DFT results

## α-cristobalite SiO2(101) with 4.9 single silanols per nm², band of the bend of OH bonded to Hf and Si (mixed with the wag of NH2 bonded to Hf and N; one mode per cell) at the reacting site after the step O-HfCl3* + N2H4 → O-HfCl2(NHNH2)* + HCl (earlier: HfCl4 binds at O-H and loses Cl as HCl), 1.6 nm² cell
r2SCAN+rVV10 results
remark: not checked against measurements; the product may have lower forms
out-of-plane IR intensity per cell: 280 km/mol